Simulation summary

According to ωB97M-V with measured sublimation enthalpies, the reaction Ru(CH2CHCHCH2)(PhEt)(g) + 4 NH3(g) → Ru(s) + PhEt(g) + 4 HCN(g) + 7 H2(g) (PhEt: ethylbenzene) (remark: this method missed its lab check) has a reaction enthalpy ΔH at T = 298 K of 5.65 eV. At the ωB97M-V with measured sublimation enthalpies level, the reaction MoF5(g) + 5/4 CH3OH(g) → Mo(s) + 5/4 CO(g) + 5 HF(g) (remark: this method missed its lab check) shows a reaction enthalpy ΔH at T = 298 K of 0.66 eV. At the CCSD(T) with measured sublimation enthalpies level, the reaction Rh(MeCp)(chd)(g) + 24 H2O(g) → Rh(s) + 12 CO2(g) + 63/2 H2(g) (chd: 1,3-cyclohexadiene) shows a reaction enthalpy ΔH at T = 298 K of 9.85 eV. At the CCSD(T) with measured sublimation enthalpies level, the reaction Ir(acac)(CO)2(g) + 15/4 O2(g) → Ir(s) + 3 CO2(g) + 4 CO(g) + 2 H2(g) + 3/2 H2O(g) (acac: acetylacetonate) shows a reaction enthalpy ΔH at T = 298 K of -13.71 eV.